Formula; Symmetry; Case; Method; Remark; Result
α-cristobalite SiO2(101) with 4.9 single silanols per nm²; -; band of the O-H stretch of OH bonded to Hf and Zr (one mode per cell) at the reacting site after the step Zr-O-H* + Hf(NMe2)4 → Zr-O-Hf(NMe2)3* + HNMe2 (earlier: ZrCl4 binds at O-H and loses Cl as HCl, then H2O replaces the grafted group's Cl with OH, releasing HCl (three times)), 1.6 nm² cell; rev-vdW-DF2; "such values missed their lab check in r2SCAN+rVV10; the product may have lower forms"; vibrational frequency in the harmonic approximation 3698 1/cm
NH₂/H-terminated AlN(101̄0) (one NH₂ on each surface Al, one H on each surface N); -; "band of the antisymmetric Hf-N stretch of NH2 bonded to Hf (mixed with the torsion of NH2 bonded to Al; wag of NH2 bonded to Al; one mode per cell) at the reacting site after the step N-H* + N-Hf(NH2)3* → (N)2Hf(NH2)2* + NH3 (earlier: HfCl4 binds at N-H and loses Cl as HCl, then NH3 replaces the grafted group's Cl with NH2, releasing HCl (three times)), in-plane cell area of 0.9 nm²"; rev-vdW-DF2; the product may have lower forms; vibrational frequency in the harmonic approximation 575 1/cm
a-HfO₂ with 6.7 surface OH sites per nm²; -; "band of the bend of OH bonded to two Hf (the 4th highest in wavenumber of 5 such; one mode per cell) at the reacting site before the step O-H* + MoO2Cl2 → O-MoO2Cl* + HCl, in-plane cell area of 1.2 nm²"; r2SCAN+rVV10; "such values missed their lab check in r2SCAN+rVV10; one small patch, and a learned potential made the glass"; "vibrational frequency in the harmonic approximation 722 1/cm; harmonic wavenumber ν̃ of the deuterated analogue (D instead of H) 527 1/cm"
hydroxylated α-Al₂O₃(0001) (15.3 bridging OH/nm²); -; "band of the C-C stretch of CH2 bonded to two C (mixed with the bend of CH bonded to two C and Ru; one mode per cell) at the reacting site after the step Ru(chd)(CO)3 → Ru(chd)(CO)2* + CO (chd = 1,3-cyclohexadiene), in-plane cell area of 1.4 nm²"; rev-vdW-DF2; "such values missed their lab check in r2SCAN+rVV10; the product may have lower forms"; vibrational frequency in the harmonic approximation 871 1/cm
otherwise H-covered Si(001)-2×1; -; band of the Ge-H stretch of GeH bonded to Ge and two Si (one mode per cell) at the reacting site after the step Ge2H6(g) → Ge2H5* + H* (at the two atoms of one dimer (bare Ge and bare Ge)), 2.4 nm² cell; r2SCAN+rVV10; the product may have lower forms; "vibrational frequency in the harmonic approximation 2069 1/cm; anharmonic frequency (Morse estimate) 1988 1/cm; harmonic wavenumber ν̃ of the deuterated analogue (D instead of H) 1473 1/cm"
wurtzite GaN; P63mc; Mn on Ga's site next to Si on Ga's site, charge 0, Cs symmetry, local vibrational mode: the 6th highest of 8, in a phonon gap; DFT (r2SCAN); its lab check passed, but had no case like this; "vibrational frequency in the harmonic approximation 401 1/cm; harmonic LVM frequency ω with ³⁰Si instead of ²⁸Si as the defect Si atom 396 1/cm"
zinc-blende GaAs; F-43m; interstitial N, charge 0, C2v symmetry, local vibrational mode: the 2nd highest of 3; RPBE at r2SCAN's lattice; -; harmonic frequency calculated in the 64-atom host supercell with one k-point 648 1/cm
wurtzite ZnO; P6₃mc, No. 186; Ag dopant on a Zn site paired with a Si dopant on a Zn site (Ag(Zn)–Si(Zn)), charge +1, C1 symmetry, local vibrational mode: the 3rd highest of 5; PBEsol at r2SCAN's lattice; its lab check passed, but had no case like this; vibrational frequency in the harmonic approximation 791 1/cm
cubic BAs; F-43m; C on As's site next to a vacancy of B, charge 0, C3v symmetry, local vibrational mode: the 2nd highest of 5, mostly of atoms other than the defect's C, 2-fold degenerate, in a phonon gap; DFT (r2SCAN); "its lab check passed, but had no case like this; a nearby empty level may soften the modes too much; another spin is lower in r2SCAN; less sure, as it changed much with one k-point"; vibrational frequency in the harmonic approximation 532 1/cm
ordered Hf₀.₅Zr₀.₅O₂; Pc, No. 7; C dopant on an O site paired with a Ta dopant on a Hf site (C(O)–Ta(Hf)), polar orthorhombic phase, Hf and Zr in alternate (001) planes, charge -3, at a 4-fold site of O, C1 symmetry, local vibrational mode: the only one; RPBE at r2SCAN's lattice; its lab check passed, but had no case like this; vibrational frequency in the harmonic approximation 841 1/cm
Ru(0001) surface with a (2×2) overlayer of O in hcp hollows at 0.25 ML coverage; -; "band of the rock of CH3 bonded to N (the highest in wavenumber of 3 such; one mode per cell) at the reacting site after the step SiMe3(NMe2) → SiMe3* + NMe2*, in-plane cell area of 1.0 nm²"; DFT-PBEsol; "such values missed their lab check in r2SCAN+rVV10; the product may have lower forms"; vibrational frequency in the harmonic approximation 1160 1/cm
β-Si3N4(10-10) with 4.5 NH2 and 4.5 NH per nm²; -; band of the scissor of NH2 bonded to Si (one mode per cell) at the reacting site after the step N-H* + SiMe3(NMe2) → N-SiMe3* + HNMe2, 1.3 nm² cell; DFT-PBEsol; "such values missed their lab check in r2SCAN+rVV10; the product may have lower forms"; vibrational frequency in the harmonic approximation 1530 1/cm
periclase (MgO); -; C dopant on an O site (C(O)), charge +4, C3v symmetry, local vibrational mode: the highest of 2; DFT (r2SCAN); its lab check passed, but had no case like this; "vibrational frequency in the harmonic approximation 962 1/cm; harmonic wavenumber ν̃ with the defect's carbon-12 atom replaced by carbon-13 934 1/cm"
hexagonal La₂O₃; P3̄m1, No. 164; Al dopant on a La site paired with a Zr dopant on a La site (Al(La)–Zr(La)), charge +1, C1 but nearly Cs symmetry, local vibrational mode: the 2nd highest of 4 found about its light atoms; DFT (r2SCAN); its lab check passed, but had no case like this; vibrational frequency in the harmonic approximation 700 1/cm
uncovered (111) face of rhodium; -; band of the symmetric Ti-Cl stretch of Cl bonded to Rh and Ti (one mode per cell) at the reacting site before the step TiCl3* → TiCl2* + Cl* (earlier: TiCl4 dissociates at its bond to Cl), in-plane cell area of 1.0 nm²; DFT-PBEsol; such values missed their lab check in r2SCAN+rVV10; vibrational frequency in the harmonic approximation 322 1/cm
θ_O = 0.5 ML on Mo(110), threefold hollow sites, (2×1); -; band of the wag of NH2 bonded to two Mo (one mode per cell) at the reacting site after the step NH3 → NH2* + H* (NH3 dissociates at a bond to H), in-plane cell area of 1.1 nm²; DFT-PBEsol; "such values missed their lab check in r2SCAN+rVV10; the product may have lower forms"; vibrational frequency in the harmonic approximation 754 1/cm
uncovered (111) face of platinum; -; band of the Mo-Cl stretch of Cl bonded to Mo (one mode per cell) at the reacting site after the step MoO2Cl2 → MoO2Cl* + Cl*, in-plane cell area of 1.1 nm²; rev-vdW-DF2; "such values missed their lab check in r2SCAN+rVV10; the product may have lower forms"; vibrational frequency in the harmonic approximation 404 1/cm
a-InGaZnO₄ with 6.9 surface OH sites per nm²; -; "band of the Ga-O stretch of O bonded to two Ga and In (mixed with the In-O stretch of O bonded to two Ga and In; one mode per cell) at the reacting site after the step O-GaMe2* + H2O → O-GaMe(OH)* + CH4 (earlier: GaMe3 binds at O-H and loses Me as CH4), in-plane cell area of 1.2 nm²"; rev-vdW-DF2; "such values missed their lab check in r2SCAN+rVV10; one small patch, and a learned potential made the glass; the product may have lower forms"; vibrational frequency in the harmonic approximation 628 1/cm
cubic Y₂O₃; Ia3̄, No. 206; Al dopant on an Y site paired with a F dopant on an O site (Al(Y)–F(O)), charge -1, C1 symmetry, local vibrational mode: the highest of 2; PBEsol at r2SCAN's lattice; "its lab check passed, but had no case like this; the structure may be metastable in r2SCAN"; vibrational frequency in the harmonic approximation 626 1/cm
4H-SiC; -; Al dopant on a Si site paired with O at an interstitial site (Al(Si)–Oᵢ), 4H polytype, charge +1, Cs symmetry, local vibrational mode: the 2nd highest of 4, mostly of atoms other than the defect's O and Al; RPBE at r2SCAN's lattice; may lie within the host's longitudinal optical band; vibrational frequency in the harmonic approximation 975 1/cm
zinc-blende CdTe; -; P dopant on a Te site paired with a Te monovacancy (P(Te)–V(Te)), charge +1, Cs symmetry, local vibrational mode: the highest of 4 found about its light atoms, mainly a stretch of Cd-P; HSE06 at r2SCAN's lattice; -; harmonic frequency calculated in the 64-atom host supercell with one k-point 337 1/cm
uncovered (111) face of iridium; -; gain peak (mostly the C-H stretch of CH3 bonded to N) in the infrared difference spectrum (after less before, reacting groups only, field normal to the surface, 20 cm-1 line width) of the step SiMe3* → SiMe2* + Me* (earlier: SiMe3(NMe2) dissociates at its bond to NMe2), in-plane cell area of 1.0 nm²; r2SCAN+rVV10; "such values missed their lab check in r2SCAN+rVV10; the product may have lower forms"; vibrational frequency in the harmonic approximation 3001 1/cm